First-principles data

1. half-Heusler TiNiGe, temperature: 300, bands: hse06, carriers: holes, doping: 19: strained cells' levels (r²SCAN, without spin-orbit coupling) DP constant for holes 1.6 eV
2. CuHg₂AlTe₄ (space group Pmn2₁, orthorhombic): strained cells' levels (r²SCAN, without spin-orbit coupling) DP constant for holes 2.3 eV